L12 TaAl₃, constrained to the TaIr₃ lattice by GGA-PBE => density of states within about 0.2 eV of the Fermi level 0.514 states/eV per atom, mean Fermi velocity 5.873 10⁵ m/s
ordered TaTe₁.₅Se₀.₅, 2D form by r²SCAN (remark: doubtful: it includes the strain energy of another functional's geometry) => formation energy -0.48 eV/atom
WTi2 (I4/mmm) by EAM (force field) => volume 17.0 Å³/atom
paraelectric LiNbO₃ by HSE06@PBE => theoretical band gap 4.63 eV; vs experiment: LiNbO3 (phase not stated): band gap 4.19 eV (6 K, indirect, optical absorption)
ZnHfO₃ (#8) by SevenNet-l3i5 (machine-learned potential) => formation energy -2.54 eV/atom
HfTi₂Nb₂N₅ (#160) by MACE-MPA-0 (machine-learned potential) => volume 10.5 Å³/atom
Mg2ZnO3 (P-6m2), +2.4% uniaxial strain along [1-100] by MACE-MPA-0 (machine-learned potential) => volume 11.5 Å³/atom
Ga₃Al₃PSb₅ (#156) by GGA-PBE => formation energy -0.20 eV/atom
Heusler MnPd₂Sb by LDA (VWN) => theoretical band gap 0.00 eV
InGa3Al2P2As4 (P1) by PET-OMat-S (machine-learned potential) => volume 23.6 Å³/atom
ordered WS₀.₅Se₁.₅ (#156) by PET-OMat-S (machine-learned potential) (remark: doubtful: it includes the strain energy of another functional's geometry) => formation energy -0.59 eV/atom
GaSe, 2D form by PBE+D4 => theoretical smallest direct gap 2.230 eV
ordered AgCl₀.₂₅I₀.₇₅ (#8), at p = 0.5 GPa by SevenNet-l3i5 (machine-learned potential) => volume 33.9 Å³/atom
FePI (#31) by GW (G₀W₀@PBE) => theoretical band gap 0.66 eV
rutile MoO₂ (#136) by DFT-LDA => density of states within about 0.2 eV of the Fermi level 0.948 states/eV per atom, spin polarisation near the Fermi level 31.54 %, largest spin moment on one atom 1.077 μB
Fe₂NiCu (#8) by DFT-LDA => mean distance from the Fe site to its 12 nearest neighbours 2.461 Å